First-principles data

- oxygen-vacancy–fluorine complex near the amorphous SiO2/amorphous InGaZnO4 interface (model no. 2), 0.4 angstroms inside the SiO2 (amorphous) from interface 1: TASK (remark: one site in one model; shallow levels aren't counted; includes a wider rearrangement of the stack) stable charge q between the valence and conduction band edges of a-InGaZnO4 1 e